When *TiBr2 → *TiBr + *Br on C54-TiSi2(111) (Si-terminated) is calculated with harmonic transition-state theory on rev-vdW-DF2 (remark: this method missed its lab check on barriers), the log10 of the forward rate constant in s⁻¹ at 200 °C is 8.8, the log10 of the forward rate constant in s⁻¹ at 300 °C is 9.4, the log10 of the forward rate constant in s⁻¹ at 400 °C is 9.8 and the 300 °C reverse rate constant per site at unit coverages, log10(k/s⁻¹) is 10.9.

We ran B2GP-PLYP-D3(BJ)//ωB97X-D3(BJ) on gaseous Cu(NEt2) (name: (diethylamido)copper) (remark: not checked against measurements) and found that its vertical IP is 6.88 eV, its adiabatic ionization energy is 6.63 eV, its vertical first electron affinity is 0.68 eV, its adiabatic electron affinity EA_ad is 0.76 eV and its anion vertical detachment energy is 0.87 eV.

We ran r²SCAN on an O atom (neighbours Ga at 1.85 Å (which has 4 O), Zn at 2.10 Å (4 O), In at 2.22 Å (5 O), In at 2.25 Å (5 O)) in low-density amorphous InGaZnO4 (5.24 g/cm³) (quenched, defect-free, sample ID 7) (remark: not checked against measurements; a learned potential made the glass) and found that its O 1s binding energy shift without final-state effects, relative to the O average in the defect-free film is 0.17 eV.

We ran HISS on an O₂Si≡Si• centre near the SiO2/Si(110) interface (1.4 Å into the amorphous SiO2 from interface 1, total charge 0, reaction: Si• + H2O → Si-OH + H) (remark: one path at one site in one model; the released atom ends up bonded, not free; an end point may not be fully relaxed; the path dips below its start; not checked against measurements) and found that its initial-state energy on the reaction path, measured from the bare neutral dangling bond and isolated H2O is -0.16 eV.

When the gas-phase dissociative ionization e⁻ + SnMe2I → SnMeI + CH3⁺ + 2 e⁻ is calculated with CCSD(T)//ωB97X-D3(BJ) (remark: not checked against measurements), the thermochemical reaction threshold ΔE(0 K) is 11.17 eV.

When substitutional Se on the O site (Se_O) in α-quartz SiO2 (P3221, #154) (growth conditions chosen to minimise the dopant's formation energy, chemical potentials of -0.77 eV (Se) and -4.53 eV (O) referenced to the elements) is calculated with r²SCAN with HSE06 band edges (remark: not converged with the cell's size; an unsure finite-size correction; not checked against measurements), the formation energy (charge +2, Fermi level at VBM) is -0.90 eV.

When the short-circuited RuO2(101)/wz-AlN(0001)/RuO2(101) heterostructure with each electrode terminated by its O plane (8 cation planes thick, rutile RuO2 strained to fit the film, single domain, planes counted from the interface that the polarization points away from) is calculated with r²SCAN+rVV10 (remark: not checked against measurements; an electrode reconstructed; an interface reacted), the out-of-plane polar displacement of cations relative to anions in cation layer 1 is 1.13 Å, the out-of-plane polar displacement of cations relative to anions in cation layer 2 is 0.56 Å, the out-of-plane polar displacement of cations relative to anions in cation layer 3 is 0.56 Å, the out-of-plane polar displacement of cations relative to anions in cation layer 4 is 0.56 Å, the out-of-plane polar displacement of cations relative to anions in cation layer 5 is 0.56 Å and the out-of-plane polar displacement of cations relative to anions in cation layer 6 is 0.56 Å.

When wurtzite Al0.75Sc0.25N co-doped with Be on 4.17% of cation sites and O on 4.17% of anion sites (σ = 0, Al34Sc12Be2N46O2 SQS (one configuration), lowest path found for P reversal of 48 f.u., no constraint on the path) is calculated with r²SCAN (remark: not checked against measurements), the activation barrier for ferroelectric switching is 63.8 meV per formula unit.

When the reaction Mo(MeCp)(CO)2(NO) → O* + C8H7MoNO2* (Mo(MeCp)(CO)2(NO) = dicarbonyl(methylcyclopentadienyl)(nitrosyl)molybdenum) at a full inhibitor layer of bis(dimethylamino)dimethylsilane (bound by SiMe2(NMe2)2 → SiC6H17N2* + ½ H2; 2.0 per nm²) on bare Mo(110) (1.54 nm² cell, gas at 10 Pa) is calculated with transition-state theory on r²SCAN+rVV10 (remark: not checked against measurements; a spectator ligand has slipped on or left its metal; from a constrained structure, not a true saddle; the inhibitors move aside, over an unknown barrier; the top may be a constrained point on the way into the layer; with estimated vibrations), the log10 of the reverse rate constant in s⁻¹ at 250 °C is -15.1.

When the reaction 2 Ru(Me-amd)2(CO)2(g) + 3 SiH4(g) → Ru2Si3(s) + 6 C2H4(g) + 4 HCN(g) + 4 CO(g) + 4 H2(g) + 4 NH3(g) (Me-amd: N,N'-dimethylacetamidinate) is calculated with RPBE//rev-vdW-DF2 (remark: this method missed its lab check, putting depositions too far uphill), the electronic energy of reaction is 4.75 eV, the reaction free energy at 200 °C with each gas at 1 bar is -7.76 eV, the reaction free energy at 300 °C with each gas at 1 bar is -10.16 eV and the reaction free energy at 400 °C with each gas at 1 bar is -12.55 eV.

When La on Hf's site in monoclinic HfO2 (P21/c) (net spin 1 μB at charge 0 and 0 μB at charge -1) is calculated with r²SCAN (remark: the host also self-traps holes; from an extrapolated curve; such barriers missed their lab check, and real ones can be far lower), the classical hole trapping barrier from configuration-coordinate potential energy curves, defect charge -1 before capture is 0.12 eV and the Marcus-theory energy barrier to hole capture, initial charge -1 is 0.16 eV.

When the gas-phase reaction SiCl(CH3)3 → Si(CH2)(CH3)2 + HCl is calculated with RPBE//PBE0-D3(BJ) (remark: the same calculation in ωB97M-V missed its lab check on main-group barriers; the saddle lies below the separated products), the activation enthalpy ΔH‡ at 298 K, one step is 271.1 kJ/mol.

When an O atom (bonded to 3 Ga; 3.53 Å from the defect) at interstitial H (charge -1; as a hydroxyl; nearest metals Zn at 2.4 Å, Ga at 2.4 Å, Ga at 2.9 Å, Ga at 3.1 Å and Ga at 3.6 Å) in a-Ga-Zn-O (cation ratio Ga:Zn = 5:1) is calculated with r²SCAN (remark: not checked against measurements; a learned potential made the glass; metals trap two of the electrons, and in HSE06 such forms are almost never as stable as charge +1; includes a lasting rearrangement of the glass; without the cell's charged background, about 0.2 eV higher per unit of positive charge; with the core hole its sign may differ), the O 1s binding energy shift without final-state effects, relative to the O average in the defect-free film is -0.01 eV and the defect-induced initial-state shift in the O 1s binding energy of the same atom is 0.26 eV.

When an O atom (bonded to 2 In and 1 Ga; 2.73 Å from the defect) at an O vacancy (charge 0; the missing O was bonded to 3 In and 1 Ga; nearest metals In at 2.1 Å, In at 2.1 Å, Ga at 2.2 Å, In at 2.4 Å and In at 2.6 Å) in non-crystalline In–Ga–Zn oxide with [In]:[Ga]:[Zn] = 3:1:1 is calculated with r²SCAN (remark: not checked against measurements; a learned potential made the glass; it may ionize in a larger cell; with the core hole its sign may differ), the O 1s binding energy shift without final-state effects, relative to the O average in the defect-free film is 0.01 eV and the defect-induced initial-state shift in the O 1s binding energy of the same atom is 0.22 eV.

We ran PBEsol + Landauer transport on Cl at the Σ3(111)[1-10] coherent twin boundary in fcc Ir (substitutional at Ir site, 3.12 solute atoms/nm²) (remark: the same calculation in r2SCAN missed its lab check on pure metals' clean boundaries; may not be converged) and found that its impurity-induced excess boundary resistance (resistance × area) is 0.251 fΩ m², its specific resistance is 0.348 fΩ m², its electron reflection coefficient R (mean) is 39.9 % and its G/A (Landauer) is 1.148 ×10¹⁵ S/m².

When the process HfF2(OH)(g) + e⁻ → HfF(OH)(g) + F⁺(g) + 2e⁻ is calculated with r²SCAN-D4//ωB97X-D3(BJ) (remark: not checked against measurements), the thermochemical reaction threshold ΔE(0 K) is 24.48 eV.

We ran RPBE//r²SCAN+rVV10 on the ligand transfer F* + SiCl4 → Cl* + SiFCl3, which hands Cl to the added Al atom (originally bonded to 5 F; already with 1 Cl in place of as many F) on α-AlF3(01-12) with a single AlF3 ad-unit (cell area 1.92 nm²) (remark: not checked against measurements) and found that its initial-state adsorption energy E_ads (negative values indicate binding) is 0.36 eV, its E_rxn, isolated reactants to isolated products is 0.12 eV, its final-state energy before desorption, relative to the separated reactants is 0.25 eV and its desorption energy (E_des) of the gas-phase product is -0.13 eV.

We ran r²SCAN+rVV10 on the etch step *Ti + *OH + HBr(g) → *Ti-Br + H2O(g) (HBr turning OH into H2O, with its Br going to Ti; once the site has reacted with 1 HBr) on bare tetragonal SrTiO3(001), TiO2-ended (1.21 nm² cell) (remark: the reference surface relaxed to a lower form) and found that its Bader charge of the reacting O atom at the transition state is -1.28 e, its Bader charge of the reacting Br atom at the transition state is -0.25 e and its Bader charge of the reacting H atom at the transition state is 0.26 e.

We ran r²SCAN on r²SCAN+rVV10 geometries on an O atom (bonded to C, and to Si of the surface) of intact adsorbed HCOOH on bare Si(100), with buckled dimers (p(2×2)) (coverage 0.85 per nm²) (remark: at best metastable, as a reacted form is lower) and found that its Bader atomic charge q(O) in the electronic ground state is -1.32 e, its Bader atomic charge q(O) in the core-hole final state, hole charge counted is -0.79 e and its gain in QTAIM electron population of the adsorbate due to the core hole (exaggerates the charge transfer) is 0.37.

When rock salt AlN with La on 4.17% of the cation sites (stress-free, one quasi-random Al46La2N48 cell) is calculated with LDA (remark: not checked against measurements), the a-axis length is 4.089 Å.

When ferroelectric orthorhombic (Pca2_1) HfO2 with 6.25% uncompensated oxygen vacancies (per O site) (σ = 0, Hf32O60 cell, uniform +P → tetragonal → −P switching) is calculated with r²SCAN+rVV10 (remark: this method missed its lab check; real films switch at far lower fields), the Ec,int from the path's maximum slope, forward direction is 18.1 MV/cm and the homogeneous-switching coercive field from the path's steepest slope, backward is 18.1 MV/cm.

When the P21/c monoclinic phase of HfO2 with Te dopants occupying 3.12% of cation sites (zero external stress, random alloy modelled by one Hf31TeO64 SQS) is calculated with LDA (remark: not checked against measurements), the minimum pseudocubic lattice parameter is 5.061 Å, the intermediate pseudocubic lattice parameter is 5.144 Å and the longest pseudocubic lattice constant is 5.233 Å.

We ran PBEsol with a finer k-mesh on r²SCAN+rVV10 geometries on (0001)-oriented wurtzite Al0.86Sc0.14N between shorted (111)-oriented platinum electrodes (MFM stack with abrupt interfaces, single-domain FE of 8 cation layers, lower-fraction cation in ordered zigzag chains, FCC platinum strained to the FE lattice) (remark: the same calculation in HSE06 missed its lab check) and found that its Φn (P pointing away from the interface) is 2.10 eV, its EC − EF at the interface that the polarisation points towards is 2.31 eV, its hole barrier height for polarization directed away from the interface is 1.33 eV and its hole barrier height for polarization directed toward the interface is 1.13 eV.

We ran PBE0-D3(BJ)/SMD//B3LYP-D4 with no outer waters on the aqueous equilibrium [AgCl2]⁻ + Cl⁻ ⇌ [AgCl3]²⁻ (remark: the same calculation in ωB97M-V/SMD missed its lab check; the method's mean absolute error on like measurements is 8.8 log units) and found that its binding constant expressed as log10 K at 25 °C is -0.6.

When the etch step *TiF2 + *F → TiF3(g) (the Ti is an adatom, and takes F from the terrace) on Ti(0001) with 0.8 F per nm² on its terrace (1.19 nm² cell) is calculated with r²SCAN+rVV10 (remark: not checked against measurements; r2SCAN+rVV10's magnetism here may be an artefact; the open-shell product is less sure), the ΔE to the separated products is 4.21 eV and the desorption energy (E_des) of the gas-phase product is 3.68 eV.

When an O atom (bonded to 1 In and 2 Zn at 1.87 to 2.03 Å) in amorphous In-Zn oxide (In:Zn = 1:3) (defect-free, quenched sample 3) is calculated with r²SCAN (remark: such values missed their lab check; a learned potential made the glass), the ¹⁷O QCC (C_Q) is 3.57 MHz and the quadrupolar asymmetry parameter ηQ is 0.72.

We ran RPBE on Cu substituting for Co at the Σ5 (310)[001] symmetric tilt grain boundary in fluorite CoSi2 (one impurity atom per 0.89 nm²) (remark: not checked against measurements; the host has moments that may be an artifact; the fracture surfaces are metastable) and found that its change in Griffith work of interfacial separation per solute atom (Rice-Wang, negative if embrittling), solute kept at the site where cleavage finds it is -0.49 eV.

When an In atom (bonded to 5 O; 3.16 Å from the defect) at interstitial H (charge +1; as a hydroxyl; nearest metals Ga at 2.4 Å, In at 2.6 Å, Zn at 2.6 Å, Ga at 2.8 Å and In at 3.1 Å) in non-crystalline In–Ga–Zn oxide with [In]:[Ga]:[Zn] = 3:2:1 is calculated with r²SCAN (remark: not checked against measurements; a learned potential made the glass; without the cell's charged background, about 0.2 eV higher per unit of positive charge; with the core hole its sign may differ), the In 1s binding energy shift without final-state effects, relative to the In average in the defect-free film is 0.47 eV and the defect-induced initial-state shift in the In 1s binding energy of the same atom is 0.16 eV.

We ran LAK ΔSCF on r²SCAN geometries on an O atom (of a hydroxyl; neighbours Ga at 1.95 Å (which has 5 O), In at 2.09 Å (6 O), In at 2.49 Å (6 O); H at 0.971 Å; 0.97 Å from the defect) at interstitial H (charge +1; as a hydroxyl; nearest metals Ga at 2.5 Å, Ga at 2.6 Å, In at 2.7 Å, In at 3.0 Å and In at 3.0 Å) in a-In-Ga-O (cation ratio In:Ga = 1:1) (remark: a learned potential made the glass; without the cell's charged background, about 0.2 eV higher per unit of positive charge) and found that its O 1s core-level shift (CLS) from the mean O binding energy in the pristine film is 1.85 eV.

When O at the Σ13 symmetric tilt grain boundary of hcp Ru with boundary plane (31-40) and tilt axis [0001] (one impurity atom per 0.83 nm²) is calculated with r²SCAN (remark: only its sign was checked against measurements; the host has moments that may be an artifact), the change in Griffith work of interfacial separation per solute atom (Rice-Wang, negative if embrittling), solute kept at the site where cleavage finds it is -2.21 eV and the Δ(2γ_int), solute left at its as-cleaved site is -0.43 J m⁻².

We ran r²SCAN on interstitial O complexed with substitutional C on the Al site (O_i–C_Al) in α-Al2O3 (R-3c, #167) (C1 geometry, q = -1) and found that its length of the shortest O–C bond at the defect center is 1.160 Å and its total spin magnetic moment is 0 Bohr magnetons.

When the aqueous cleavage of the Si-O bond of Si(CH3)3-OSi(OH)3 (a cluster model of a silylated oxide or low-k film) by HF with acetic acid (1 M pre-complexed etchant, +3 explicit H2O, associative route) is calculated with LC-ωPBE-D3(BJ)/SMD//B3LYP-D4 (remark: this method missed its lab check; the change with temperature is unreliable), the log10(k_Eyring/s⁻¹) per bond at 80 °C with 1 mol/L pre-associated etchant is -2.9.